CdSc2Zr in P4/mmm, +0.75% biaxial strain in the (001) plane by DFT (r2SCAN) -> cell length a 3.323 Å, length of lattice vector c 8.350 Å, ρ 5.287 g/cm³, mean nearest-neighbour distance 3.118 Å, shortest center-to-vertex distance in the Zr coordination polyhedron 3.195 Å, longest Zr–neighbour distance in the first coordination sphere 3.323 Å